Calculated properties

When an O vacancy near the interface of amorphous Al2O3 on β-Ga2O3(-201) (6.0 Å into the β-Ga2O3 from interface 1, at a site bonded to 4 Ga) is calculated with HSE (remark: one site in one model; a metastable level; this method missed its lab check; includes rebonding), the vertical level above valence band of β-Ga2O3 (charge +2 to +1) is 4.54 eV, the energy gained by relaxing the defect in charge state +1 from the geometry of charge state +2 is 0.94 eV, the vertical level above valence band of β-Ga2O3 (charge +1 to +2) is 1.45 eV, the energy gained by relaxing the defect in charge state +2 from the geometry of charge state +1 is 2.14 eV and the ΔQ (+2/+1) is 8.9 amu^½ Å.

We ran HSE on an O vacancy near the interface of amorphous SiO2 on β-Ga2O3(-201) (1.0 Å into the β-Ga2O3 from interface 1, at a site bonded to 3 Ga + 1 Si) (remark: one site in one model; a metastable level; this method missed its lab check; includes rebonding) and found that its vertical level above valence band of β-Ga2O3 (charge +1 to 0) is 4.64 eV, its energy gained by relaxing the defect in charge state 0 from the geometry of charge state +1 is 1.23 eV, its vertical level above valence band of β-Ga2O3 (charge 0 to +1) is 1.59 eV, its energy gained by relaxing the defect in charge state +1 from the geometry of charge state 0 is 1.82 eV and its ΔQ (+1/0) is 14.9 amu^½ Å.